Relaxed structures from a DFT study of these cases:
- bis(acetylacetonato)dioxomolybdenum adsorbed on bare cubic TaN(100), distorted
- the reaction MoO2(acac)2 → C10H13MoO6* + H* (by C-H scission, on the surface's metal atoms; MoO2(acac)2 = bis(acetylacetonato)dioxomolybdenum) on bare cubic TaN(100), distorted
- the reaction MoO2(acac)2 → C10H13MoO6* + H* (by C-H scission, with the H going to the surface's N; MoO2(acac)2 = bis(acetylacetonato)dioxomolybdenum) on bare cubic TaN(100), distorted

They can include metastable forms and reference structures, such as a clean host or a free molecule. Learned potentials proposed many of the starting structures, and made any amorphous part.

A slab (C10H14MoN48O6Ta48), relaxed in r2SCAN+rVV10 with the first 32 atoms held:
127
Lattice="12.4087 0 0 0 12.4087 0 0 0 27.5" pbc="T T F"
N 0 0 6
N 3.102 0 6
N 6.204 0 6
N 9.306 0 6
Ta 1.551 1.551 6
Ta 4.653 1.551 6
Ta 7.755 1.551 6
Ta 10.858 1.551 6
N 0 3.102 6
N 3.102 3.102 6
N 6.204 3.102 6
N 9.306 3.102 6
Ta 1.551 4.653 6
Ta 4.653 4.653 6
Ta 7.755 4.653 6
Ta 10.858 4.653 6
N 0 6.204 6
N 3.102 6.204 6
N 6.204 6.204 6
N 9.306 6.204 6
Ta 1.551 7.755 6
Ta 4.653 7.755 6
Ta 7.755 7.755 6
Ta 10.858 7.755 6
N 0 9.306 6
N 3.102 9.306 6
N 6.204 9.306 6
N 9.306 9.306 6
Ta 1.551 10.858 6
Ta 4.653 10.858 6
Ta 7.755 10.858 6
Ta 10.858 10.858 6
N 10.806 1.332 8.101
N 4.585 1.383 8.124
N 7.806 1.734 8.083
N 1.521 4.451 8.068
N 7.789 4.495 8.125
N 4.681 4.81 8.139
N 10.86 4.838 8.085
Ta 2.935 6.149 8.092
N 4.642 7.591 8.133
N 10.859 7.56 8.088
N 1.547 7.892 8.126
N 7.716 7.95 8.054
Ta 3.251 9.288 8.117
Ta 5.985 9.359 8.068
N 1.522 10.647 8.124
N 10.802 11.02 8.107
Ta 2.947 12.348 8.132
Ta 9.077 12.397 8.126
Ta 6.324 0.019 8.151
N 1.58 1.693 8.152
Ta 3.241 3.12 8.152
Ta 6.11 3.098 8.226
Ta 9.499 3.095 8.16
Ta 12.274 3.083 8.199
Ta 6.344 6.233 8.237
Ta 9.125 6.234 8.173
Ta 9.434 9.298 8.157
Ta 12.25 9.282 8.235
N 7.719 10.709 8.164
N 4.615 11.021 8.193
Ta 0.099 12.388 8.213
Ta 0.178 6.186 8.282
Ta 1.39 1.477 10.247
Ta 10.925 1.488 10.204
Ta 7.619 1.616 10.197
Ta 4.733 1.652 10.23
Ta 7.627 4.481 10.244
Ta 10.858 4.556 10.185
N 3.196 6.208 10.196
Ta 7.822 7.6 10.226
Ta 10.96 7.761 10.193
N 6.329 9.294 10.218
Ta 10.967 10.878 10.206
Ta 1.44 10.981 10.221
Ta 4.769 4.519 10.277
N 3.039 9.298 10.292
N 3.071 0.014 10.375
N 3.091 3.102 10.393
Ta 1.529 4.82 10.391
N 9.3 6.079 10.399
Ta 1.468 7.689 10.445
Ta 4.706 7.788 10.386
N 9.326 9.332 10.378
N 6.164 12.355 10.4
N 9.244 12.369 10.365
N 9.313 3.033 10.472
N 6.206 6.133 10.487
N 0.02 3.108 10.572
N 12.253 6.145 10.552
N 0.033 9.309 10.576
Ta 4.656 10.72 10.649
Ta 7.753 10.842 10.652
N 12.351 12.404 10.832
N 6.199 3.042 10.977
O 1.704 7.216 12.287
Mo 5.921 9.239 12.331
O 4.522 7.544 12.424
O 7.653 7.901 12.417
O 7.495 10.633 12.446
C 1.896 5.792 12.486
O 4.511 10.652 12.515
H 10.402 8.012 12.645
H 9.772 6.352 12.743
C 3.279 5.531 12.958
C 4.403 6.3 13.007
H 6.503 5.866 13.14
H 12.277 5.503 13.172
C 9.813 7.308 13.265
H 3.39 4.579 13.473
C 0.885 5.324 13.529
C 8.447 7.873 13.468
H 0.993 4.253 13.722
C 5.611 5.863 13.772
H 5.47 4.863 14.179
H 10.352 7.199 14.203
O 5.916 9.253 14.42
H 1.017 5.864 14.475
H 5.798 6.552 14.599
C 8.096 8.325 14.724
C 6.892 8.936 15.155
H 8.849 8.192 15.488
C 6.752 9.278 16.61
H 7.091 10.308 16.76
H 5.702 9.235 16.895
H 7.348 8.628 17.248

A slab (C10H14MoN48O6Ta48), relaxed in r2SCAN+rVV10 with the first 32 atoms held:
127
Lattice="12.4087 0 0 0 12.4087 0 0 0 27.5" pbc="T T F"
N 0 0 6
N 3.102 0 6
N 6.204 0 6
N 9.306 0 6
Ta 1.551 1.551 6
Ta 4.653 1.551 6
Ta 7.755 1.551 6
Ta 10.858 1.551 6
N 0 3.102 6
N 3.102 3.102 6
N 6.204 3.102 6
N 9.306 3.102 6
Ta 1.551 4.653 6
Ta 4.653 4.653 6
Ta 7.755 4.653 6
Ta 10.858 4.653 6
N 0 6.204 6
N 3.102 6.204 6
N 6.204 6.204 6
N 9.306 6.204 6
Ta 1.551 7.755 6
Ta 4.653 7.755 6
Ta 7.755 7.755 6
Ta 10.858 7.755 6
N 0 9.306 6
N 3.102 9.306 6
N 6.204 9.306 6
N 9.306 9.306 6
Ta 1.551 10.858 6
Ta 4.653 10.858 6
Ta 7.755 10.858 6
Ta 10.858 10.858 6
N 4.693 1.379 8.085
N 10.873 1.383 8.081
N 1.54 1.754 8.101
Ta 9.501 3.115 8.072
N 1.559 4.474 8.126
N 7.767 4.484 8.122
N 4.649 4.853 8.103
N 10.84 4.859 8.129
N 4.639 7.594 8.103
N 10.811 7.572 8.09
N 1.59 7.956 8.096
N 7.776 7.955 8.102
Ta 9.495 9.355 8.136
N 1.54 10.675 8.109
N 4.666 11.064 8.073
Ta 6.421 12.396 8.076
Ta 9.141 12.368 8.099
Ta 0.15 0 8.188
Ta 2.955 0.013 8.186
N 7.777 1.698 8.19
Ta 3.264 3.115 8.203
Ta 6.08 3.139 8.179
Ta 0.13 6.205 8.214
Ta 2.938 6.208 8.167
Ta 6.343 6.215 8.242
Ta 9.108 6.198 8.163
Ta 3.274 9.324 8.186
Ta 6.079 9.335 8.202
Ta 12.244 9.303 8.166
N 7.764 10.687 8.182
Ta 12.257 3.121 8.251
N 10.896 11.03 8.271
Ta 1.619 1.566 10.194
Ta 4.578 1.604 10.176
Ta 10.993 1.661 10.246
N 9.319 3.086 10.162
Ta 4.658 4.639 10.209
Ta 1.527 4.717 10.228
Ta 1.515 7.737 10.202
Ta 4.695 7.746 10.208
Ta 7.654 7.651 10.203
Ta 10.967 7.817 10.18
Ta 4.652 10.785 10.168
Ta 1.626 10.922 10.202
N 9.313 0.032 10.284
Ta 10.937 4.591 10.269
Ta 7.723 4.655 10.342
N 9.322 9.343 10.322
N 6.199 12.407 10.264
N 9.318 6.208 10.395
N 0.072 0.02 10.454
Ta 7.725 1.576 10.481
N 6.143 3.082 10.455
N 3.092 6.231 10.519
N 3.109 9.274 10.526
N 6.232 9.307 10.519
N 0.065 9.37 10.513
N 3.16 0.005 10.569
N 0.142 3.13 10.564
N 3.097 3.152 10.586
N 12.388 6.219 10.643
Ta 10.944 10.867 10.626
N 6.156 6.174 10.66
Ta 7.765 10.88 10.678
O 10.586 1.724 12.31
O 8.018 2.298 12.298
O 10.545 11.359 12.346
Mo 8.871 0.244 12.462
C 8.261 3.727 12.484
O 7.987 10.781 12.501
C 9.69 3.912 12.842
C 10.68 2.966 12.872
O 6.767 0.391 13.098
H 0.404 2.844 13.055
H 6.305 4.047 13.338
H 9.917 4.834 13.372
C 11.945 3.151 13.644
C 7.352 4.211 13.605
H 4.507 1.669 13.712
H 7.495 5.282 13.771
H 4.34 12.328 13.765
H 12.074 4.185 13.967
C 6.291 0.643 14.243
C 4.793 0.772 14.275
O 9.171 0.475 14.488
H 11.905 2.503 14.526
H 7.55 3.68 14.546
H 4.399 0.851 15.286
C 7.026 0.814 15.42
C 8.415 0.709 15.485
H 6.485 1.018 16.333
H 9.805 1.742 16.717
C 9.129 0.887 16.792
H 9.746 0.008 16.988
H 8.442 1.044 17.62

A slab (C10H14MoN48O6Ta48), relaxed in r2SCAN+rVV10 with the first 32 atoms held:
127
Lattice="12.4087 0 0 0 12.4087 0 0 0 27.5" pbc="T T F"
N 0 0 6
N 3.102 0 6
N 6.204 0 6
N 9.306 0 6
Ta 1.551 1.551 6
Ta 4.653 1.551 6
Ta 7.755 1.551 6
Ta 10.858 1.551 6
N 0 3.102 6
N 3.102 3.102 6
N 6.204 3.102 6
N 9.306 3.102 6
Ta 1.551 4.653 6
Ta 4.653 4.653 6
Ta 7.755 4.653 6
Ta 10.858 4.653 6
N 0 6.204 6
N 3.102 6.204 6
N 6.204 6.204 6
N 9.306 6.204 6
Ta 1.551 7.755 6
Ta 4.653 7.755 6
Ta 7.755 7.755 6
Ta 10.858 7.755 6
N 0 9.306 6
N 3.102 9.306 6
N 6.204 9.306 6
N 9.306 9.306 6
Ta 1.551 10.858 6
Ta 4.653 10.858 6
Ta 7.755 10.858 6
Ta 10.858 10.858 6
N 4.588 1.364 8.099
N 10.82 1.366 8.118
N 1.586 1.737 8.111
N 7.746 1.711 8.135
Ta 9.441 3.112 8.126
N 1.563 4.445 8.093
N 10.854 4.8 8.136
N 4.645 4.86 8.057
Ta 2.895 6.199 8.135
Ta 9.135 6.194 8.105
N 4.636 7.541 8.081
N 10.86 7.576 8.147
N 1.541 7.937 8.105
N 7.751 7.919 8.097
Ta 3.279 9.286 8.15
Ta 9.456 9.285 8.121
N 1.557 10.649 8.112
N 7.743 10.671 8.132
N 4.594 11.02 8.105
N 10.832 11.025 8.135
Ta 2.892 12.39 8.138
Ta 9.129 12.393 8.103
Ta 3.296 3.113 8.156
Ta 6.051 3.11 8.204
Ta 12.275 3.092 8.229
N 7.75 4.482 8.175
Ta 0.135 6.181 8.197
Ta 6.387 6.19 8.242
Ta 6.048 9.287 8.198
Ta 0.128 12.403 8.204
Ta 6.281 12.403 8.219
Ta 12.263 9.292 8.276
Ta 4.744 1.439 10.207
Ta 7.614 1.434 10.232
Ta 1.475 1.553 10.206
Ta 10.945 1.641 10.206
Ta 4.676 4.565 10.172
Ta 1.471 4.65 10.19
Ta 1.484 7.793 10.196
Ta 4.702 7.791 10.171
Ta 10.946 10.799 10.224
Ta 1.477 10.878 10.206
Ta 4.748 10.94 10.22
Ta 7.623 10.983 10.233
N 9.268 3.06 10.314
N 9.373 6.227 10.339
Ta 10.973 7.872 10.322
N 9.298 9.344 10.322
N 9.293 0.003 10.357
N 3.116 3.053 10.399
Ta 10.955 4.554 10.396
N 3.046 6.21 10.379
Ta 7.645 7.736 10.39
N 3.125 9.336 10.406
N 3.064 12.407 10.435
N 6.23 3.077 10.478
Ta 7.673 4.771 10.522
N 0.021 6.221 10.463
N 6.039 6.196 10.524
N 6.199 9.348 10.522
N 12.369 0.009 10.603
N 0.094 3.065 10.68
N 0.084 9.369 10.696
N 6.168 12.404 10.932
O 10.586 4.761 12.196
O 7.908 7.58 12.217
H 4.452 4.673 12.465
Mo 9.046 5.988 12.575
O 10.719 7.361 12.568
O 7.313 4.847 12.652
H 5.366 3.173 12.842
H 1.028 7.989 12.911
C 5.106 4.162 13.214
H 12.283 9.244 13.317
C 6.315 4.984 13.497
C 11.547 7.248 13.579
C 0.234 8.263 13.626
H 4.47 4.071 14.093
O 9.603 4.849 14.323
O 8.455 6.892 14.417
C 6.322 5.85 14.579
C 11.523 6.284 14.581
H 0.689 8.319 14.612
C 10.682 5.176 14.884
C 7.325 6.759 14.969
H 5.426 5.838 15.185
H 12.329 6.406 15.292
H 11.616 3.395 15.538
H 6.882 8.689 15.73
C 11.123 4.261 15.993
C 7.062 7.684 16.122
H 10.252 3.892 16.534
H 11.824 4.733 16.678
H 6.2 7.38 16.713
H 7.946 7.741 16.757

A slab (C10H14MoN48O6Ta48), relaxed in r2SCAN+rVV10 with the first 32 atoms held:
127
Lattice="12.4087 0 0 0 12.4087 0 0 0 27.5" pbc="T T F"
N 0 0 6
N 3.102 0 6
N 6.204 0 6
N 9.306 0 6
Ta 1.551 1.551 6
Ta 4.653 1.551 6
Ta 7.755 1.551 6
Ta 10.858 1.551 6
N 0 3.102 6
N 3.102 3.102 6
N 6.204 3.102 6
N 9.306 3.102 6
Ta 1.551 4.653 6
Ta 4.653 4.653 6
Ta 7.755 4.653 6
Ta 10.858 4.653 6
N 0 6.204 6
N 3.102 6.204 6
N 6.204 6.204 6
N 9.306 6.204 6
Ta 1.551 7.755 6
Ta 4.653 7.755 6
Ta 7.755 7.755 6
Ta 10.858 7.755 6
N 0 9.306 6
N 3.102 9.306 6
N 6.204 9.306 6
N 9.306 9.306 6
Ta 1.551 10.858 6
Ta 4.653 10.858 6
Ta 7.755 10.858 6
Ta 10.858 10.858 6
Ta 2.883 0 8.141
N 4.567 1.38 8.093
N 10.751 1.375 8.083
N 7.746 1.727 8.105
N 1.609 1.754 8.112
Ta 9.454 3.132 8.132
Ta 12.257 3.06 8.144
N 1.54 4.457 8.112
N 4.727 4.844 8.103
Ta 9.182 6.149 8.088
Ta 6.458 6.179 8.095
N 4.763 7.551 8.084
N 10.899 7.564 8.065
N 1.509 7.94 8.116
N 1.591 10.648 8.143
N 7.769 10.647 8.121
N 4.557 11.006 8.087
N 10.761 11.021 8.101
Ta 3.291 3.15 8.184
Ta 6.009 3.081 8.156
N 7.743 4.442 8.169
N 10.918 4.776 8.187
Ta 0.181 6.177 8.152
Ta 3.049 6.194 8.204
N 7.777 7.883 8.179
Ta 3.274 9.247 8.169
Ta 6.059 9.307 8.172
Ta 9.455 9.256 8.171
Ta 12.254 9.317 8.229
Ta 0.056 12.403 8.168
Ta 6.265 12.395 8.196
Ta 9.094 12.392 8.166
Ta 1.451 1.442 10.209
Ta 4.768 1.419 10.221
Ta 7.633 1.407 10.219
Ta 10.99 1.441 10.191
Ta 1.68 4.755 10.217
Ta 1.664 7.673 10.217
Ta 4.529 7.672 10.196
Ta 10.921 7.926 10.221
Ta 4.77 10.927 10.206
Ta 1.423 10.956 10.246
Ta 7.654 10.952 10.227
Ta 10.979 10.979 10.224
N 9.331 3.018 10.309
N 6.238 3.109 10.304
Ta 4.557 4.708 10.345
N 6.228 6.205 10.312
N 9.351 6.342 10.255
N 3.069 3.011 10.377
N 0.019 3.133 10.375
Ta 7.847 4.662 10.415
N 0.014 6.194 10.389
N 6.217 9.229 10.444
N 9.263 9.338 10.368
N 3.097 9.351 10.412
N 3.084 12.385 10.43
N 0.098 9.319 10.511
N 9.288 12.398 10.455
Ta 10.79 4.679 10.639
Ta 7.705 7.717 10.716
N 3.07 6.261 10.876
N 6.198 12.379 10.94
N 0.009 0.02 10.958
O 4.816 4.449 12.326
Mo 9.213 5.893 12.344
O 10.563 7.578 12.412
O 7.731 4.402 12.46
O 10.762 4.558 12.494
O 7.793 7.508 12.512
H 10.789 10.234 12.788
H 12.381 9.48 12.895
H 2.873 2.901 12.993
C 4.952 3.388 13.069
H 9.471 2.539 13.187
C 7.483 3.321 13.224
C 6.197 2.851 13.438
C 11.421 9.571 13.403
C 10.748 8.247 13.531
C 3.697 2.879 13.711
C 8.662 2.712 13.9
H 3.815 1.872 14.109
H 6.144 1.975 14.074
H 8.384 1.775 14.381
O 9.15 5.809 14.412
H 11.554 10.049 14.37
H 3.417 3.545 14.535
H 9.069 3.398 14.649
C 10.36 7.826 14.791
C 9.641 6.679 15.19
H 10.64 8.494 15.593
C 9.409 6.437 16.653
H 8.349 6.24 16.821
H 9.955 5.54 16.956
H 9.731 7.271 17.271

A slab (C10H14MoN48O6Ta48), relaxed in r2SCAN+rVV10 with the first 32 atoms held:
127
Lattice="12.4087 0 0 0 12.4087 0 0 0 27.5" pbc="T T F"
N 0 0 6
N 3.102 0 6
N 6.204 0 6
N 9.306 0 6
Ta 1.551 1.551 6
Ta 4.653 1.551 6
Ta 7.755 1.551 6
Ta 10.858 1.551 6
N 0 3.102 6
N 3.102 3.102 6
N 6.204 3.102 6
N 9.306 3.102 6
Ta 1.551 4.653 6
Ta 4.653 4.653 6
Ta 7.755 4.653 6
Ta 10.858 4.653 6
N 0 6.204 6
N 3.102 6.204 6
N 6.204 6.204 6
N 9.306 6.204 6
Ta 1.551 7.755 6
Ta 4.653 7.755 6
Ta 7.755 7.755 6
Ta 10.858 7.755 6
N 0 9.306 6
N 3.102 9.306 6
N 6.204 9.306 6
N 9.306 9.306 6
Ta 1.551 10.858 6
Ta 4.653 10.858 6
Ta 7.755 10.858 6
Ta 10.858 10.858 6
Ta 2.951 0.02 8.15
Ta 9.097 0.026 8.116
N 10.804 1.396 8.125
N 1.55 1.735 8.083
Ta 3.272 3.099 8.105
Ta 5.966 3.059 8.064
N 1.531 4.466 8.089
N 7.664 4.483 8.056
N 10.849 4.826 8.098
Ta 2.938 6.183 8.144
Ta 6.359 6.264 8.11
N 4.619 7.592 8.138
N 10.809 7.558 8.127
N 1.628 7.927 8.109
N 7.82 7.951 8.121
N 1.589 10.706 8.115
N 7.778 10.679 8.083
N 4.662 11.043 8.087
N 10.834 11.066 8.129
Ta 0.125 0.005 8.215
Ta 6.362 0.017 8.151
N 4.611 1.374 8.183
Ta 9.373 3.12 8.184
Ta 12.255 3.099 8.24
N 4.652 4.807 8.198
Ta 0.128 6.216 8.193
Ta 9.119 6.176 8.169
Ta 3.297 9.318 8.169
Ta 9.507 9.314 8.163
Ta 12.34 9.309 8.182
N 7.713 1.724 8.258
Ta 6.098 9.284 8.29
Ta 1.465 1.492 10.179
Ta 10.938 1.617 10.221
Ta 10.952 4.596 10.208
Ta 1.455 4.68 10.18
Ta 7.858 4.698 10.214
N 6.208 6.138 10.194
Ta 1.413 7.82 10.226
Ta 10.954 7.837 10.233
Ta 4.668 10.73 10.211
Ta 1.41 10.779 10.236
Ta 7.666 10.834 10.182
Ta 10.967 10.754 10.24
N 3.062 3.088 10.278
N 6.176 3.118 10.284
N 3.043 6.225 10.338
Ta 7.662 7.802 10.264
N 6.187 0.03 10.378
N 9.262 0.022 10.352
N 9.344 6.268 10.37
Ta 4.772 7.774 10.39
N 3.083 12.395 10.371
N 9.371 3.092 10.471
Ta 4.614 4.654 10.484
N 3.092 9.269 10.472
N 9.314 9.317 10.457
Ta 7.795 1.616 10.644
N 12.362 6.202 10.618
N 12.352 12.393 10.614
Ta 4.674 1.576 10.673
N 0.056 3.092 10.688
N 6.223 9.366 10.775
N 12.399 9.301 10.926
O 7.482 4.781 12.294
O 4.887 5.376 12.31
O 7.429 2.039 12.379
O 4.84 1.471 12.501
Mo 5.751 3.341 12.471
C 5.174 6.794 12.511
C 7.59 6.015 12.871
H 9.73 5.956 12.908
C 6.594 6.95 12.897
O 3.652 3.484 13.133
H 3.194 7.186 13.28
H 6.829 7.864 13.436
C 8.896 6.205 13.571
C 4.235 7.312 13.591
H 1.233 3.042 13.818
H 1.41 4.792 13.788
H 4.41 8.377 13.763
H 9.018 7.227 13.93
C 3.193 3.751 14.281
C 1.697 3.885 14.333
H 8.94 5.517 14.42
O 6.075 3.583 14.49
H 4.374 6.777 14.539
C 3.944 3.94 15.446
H 1.317 3.954 15.351
C 5.333 3.835 15.494
H 3.416 4.157 16.363
H 6.737 4.89 16.688
C 6.067 4.033 16.787
H 6.69 3.16 16.985
H 5.392 4.199 17.623

A slab (C10H14MoN48O6Ta48), relaxed in r2SCAN+rVV10 with the first 32 atoms held:
127
Lattice="12.4087 0 0 0 12.4087 0 0 0 27.5" pbc="T T F"
N 0 0 6
N 3.102 0 6
N 6.204 0 6
N 9.306 0 6
Ta 1.551 1.551 6
Ta 4.653 1.551 6
Ta 7.755 1.551 6
Ta 10.858 1.551 6
N 0 3.102 6
N 3.102 3.102 6
N 6.204 3.102 6
N 9.306 3.102 6
Ta 1.551 4.653 6
Ta 4.653 4.653 6
Ta 7.755 4.653 6
Ta 10.858 4.653 6
N 0 6.204 6
N 3.102 6.204 6
N 6.204 6.204 6
N 9.306 6.204 6
Ta 1.551 7.755 6
Ta 4.653 7.755 6
Ta 7.755 7.755 6
Ta 10.858 7.755 6
N 0 9.306 6
N 3.102 9.306 6
N 6.204 9.306 6
N 9.306 9.306 6
Ta 1.551 10.858 6
Ta 4.653 10.858 6
Ta 7.755 10.858 6
Ta 10.858 10.858 6
N 4.584 1.362 8.1
N 10.837 1.372 8.148
N 7.82 1.656 8.135
N 1.643 1.753 8.106
Ta 9.46 3.102 8.109
N 1.607 4.47 8.076
N 7.771 4.479 8.142
N 4.637 4.843 8.101
N 10.823 4.83 8.121
Ta 0.142 6.201 8.132
Ta 2.876 6.227 8.124
Ta 9.157 6.229 8.126
N 4.601 7.559 8.101
N 7.774 7.954 8.124
Ta 12.255 9.249 8.129
N 1.535 10.651 8.06
N 7.678 10.689 8.125
N 4.605 11.015 8.094
N 10.976 11.03 8.05
Ta 0.203 0.008 8.191
Ta 3.335 3.111 8.167
Ta 6.075 3.079 8.175
Ta 12.317 3.103 8.208
Ta 6.303 6.207 8.22
N 10.807 7.617 8.154
N 1.529 7.906 8.21
Ta 3.256 9.286 8.161
Ta 6.028 9.295 8.193
Ta 9.445 9.385 8.157
Ta 9.234 12.311 8.193
Ta 2.896 12.382 8.185
Ta 6.279 12.405 8.226
Ta 4.77 1.446 10.222
Ta 1.413 1.702 10.223
Ta 10.956 4.537 10.212
Ta 1.43 4.585 10.186
Ta 4.78 4.707 10.212
Ta 7.642 4.74 10.236
Ta 4.778 7.669 10.209
Ta 7.646 7.651 10.223
Ta 4.756 10.909 10.219
Ta 7.612 10.937 10.235
Ta 7.635 1.413 10.251
Ta 10.987 1.7 10.251
N 3.101 6.163 10.319
N 12.363 6.223 10.349
N 9.237 9.246 10.345
N 3.139 9.266 10.314
N 12.387 9.399 10.338
Ta 10.719 10.86 10.255
Ta 1.503 10.991 10.292
N 3.098 0.052 10.417
N 12.332 0.068 10.383
N 3.149 3.118 10.367
N 9.304 3.11 10.363
N 9.316 6.211 10.386
N 9.285 0.048 10.463
N 6.25 3.08 10.535
Ta 1.525 7.778 10.639
Ta 10.903 7.786 10.636
N 6.213 9.295 10.562
N 6.191 6.19 10.887
N 6.176 12.387 10.94
N 0.004 3.145 10.956
O 1.068 11.15 12.33
O 10.963 10.623 12.354
O 1.458 7.363 12.476
O 11.064 7.945 12.457
Mo 0.388 9.043 12.496
H 2.705 0.695 12.925
H 8.764 11.99 13.028
O 2.488 9.482 13.235
C 0.831 12.106 13.213
C 10.842 11.58 13.266
H 4.948 8.422 13.649
C 2.023 0.42 13.737
C 11.947 12.298 13.699
C 9.48 11.761 13.83
H 4.843 10.151 13.949
H 1.738 1.311 14.296
C 3.031 9.068 14.296
C 4.532 9.174 14.329
H 9.149 10.823 14.288
H 2.593 12.163 14.397
H 11.803 0.633 14.472
O 0.159 8.806 14.547
H 9.446 0.149 14.571
H 4.948 9.012 15.322
C 2.35 8.548 15.406
C 0.96 8.499 15.49
H 2.927 8.251 16.269
H 12.077 7.221 16.587
C 0.294 8.096 16.772
H 12.038 8.898 17.1
H 1.011 7.873 17.56

A slab (C10H14MoN48O6Ta48, net moment 1.8 μB), relaxed in r2SCAN+rVV10 with the first 32 atoms held:
127
Lattice="12.4087 0 0 0 12.4087 0 0 0 27.5" pbc="T T F"
N 0 0 6
N 3.102 0 6
N 6.204 0 6
N 9.306 0 6
Ta 1.551 1.551 6
Ta 4.653 1.551 6
Ta 7.755 1.551 6
Ta 10.858 1.551 6
N 0 3.102 6
N 3.102 3.102 6
N 6.204 3.102 6
N 9.306 3.102 6
Ta 1.551 4.653 6
Ta 4.653 4.653 6
Ta 7.755 4.653 6
Ta 10.858 4.653 6
N 0 6.204 6
N 3.102 6.204 6
N 6.204 6.204 6
N 9.306 6.204 6
Ta 1.551 7.755 6
Ta 4.653 7.755 6
Ta 7.755 7.755 6
Ta 10.858 7.755 6
N 0 9.306 6
N 3.102 9.306 6
N 6.204 9.306 6
N 9.306 9.306 6
Ta 1.551 10.858 6
Ta 4.653 10.858 6
Ta 7.755 10.858 6
Ta 10.858 10.858 6
Ta 6.312 0.025 8.149
Ta 9.046 0.001 8.118
N 10.767 1.345 8.096
N 4.576 1.432 8.13
N 7.782 1.746 8.084
N 1.468 4.469 8.052
N 7.791 4.518 8.138
N 4.681 4.826 8.108
N 10.838 4.848 8.097
Ta 2.923 6.139 8.092
Ta 9.124 6.235 8.076
N 4.622 7.594 8.117
N 10.863 7.567 8.1
N 1.543 7.898 8.139
N 7.719 7.957 8.139
Ta 3.254 9.302 8.124
Ta 5.98 9.359 8.061
N 1.531 10.678 8.115
N 7.714 10.705 8.135
N 10.767 11.023 8.104
Ta 2.929 12.407 8.119
Ta 0.072 0.002 8.184
N 1.557 1.724 8.163
Ta 6.099 3.12 8.232
Ta 9.481 3.112 8.159
Ta 12.254 3.088 8.214
Ta 3.196 3.174 8.186
Ta 6.358 6.229 8.178
Ta 9.447 9.266 8.166
Ta 12.248 9.288 8.236
N 4.595 11.037 8.169
Ta 0.15 6.213 8.291
Ta 10.932 1.479 10.204
Ta 7.598 1.643 10.198
Ta 4.737 1.695 10.242
Ta 7.541 4.433 10.243
Ta 10.972 4.476 10.188
N 3.208 6.241 10.178
N 6.114 9.518 10.222
Ta 10.951 10.933 10.198
Ta 1.39 10.962 10.215
Ta 1.403 1.471 10.251
Ta 4.697 4.551 10.28
Ta 10.926 7.846 10.332
Ta 7.603 7.859 10.339
N 3.099 9.336 10.301
N 9.299 9.388 10.338
N 9.243 0.006 10.361
N 3.058 3.08 10.439
N 9.312 3.072 10.449
Ta 1.555 4.796 10.38
N 6.238 6.11 10.419
N 9.229 6.158 10.371
Ta 4.778 7.76 10.374
N 3.073 12.403 10.409
N 6.119 12.406 10.396
N 12.248 6.154 10.534
Ta 1.473 7.662 10.464
N 0.05 3.073 10.625
N 0.045 9.329 10.576
Ta 7.771 10.855 10.592
Ta 4.528 10.879 10.71
N 12.356 0 10.903
N 6.151 3.058 11.025
H 9.221 6.078 11.388
O 1.797 7.154 12.285
Mo 6.26 9.029 12.34
O 4.677 7.449 12.417
O 8.019 7.788 12.409
O 7.581 10.648 12.394
C 2.003 5.726 12.458
O 4.74 10.532 12.467
C 10.425 7.671 12.605
H 10.512 6.573 12.674
C 3.411 5.427 12.857
C 4.554 6.179 12.919
H 6.664 5.797 13.055
C 9.111 8.078 13.125
H 0.013 5.437 13.246
H 3.515 4.459 13.344
H 11.213 8.059 13.254
C 1.045 5.245 13.545
H 1.156 4.17 13.712
C 5.762 5.715 13.669
H 5.651 4.686 14.006
C 8.938 8.694 14.358
O 6.562 8.987 14.394
H 1.228 5.767 14.492
H 5.913 6.365 14.537
H 9.828 8.842 14.953
C 7.708 9.035 14.952
C 7.691 9.496 16.377
H 7.335 10.529 16.403
H 8.668 9.437 16.849
H 6.971 8.901 16.942
